r2SCAN+rVV10 gives CaTiO₃ perovskite (1 In replacing Ti, 1 H interstitial, 8-f.u. cell) (lowest arrangement found, stress-free, space group P1, pseudocubic axes a ≤ b ≤ c) (remark: this method missed its lab check; the cell is polar, so this may be a frozen ferroelectric's response) a soft-mode frequency along a of 120 cm-1, a soft-mode frequency along b of 67 cm-1, a soft-mode frequency along c of 237 cm-1, a soft-mode share of the ionic permittivity along a of 0.23, a soft-mode share of the ionic permittivity along b of 0.79 and a soft-mode share of the ionic permittivity along c of 0.07.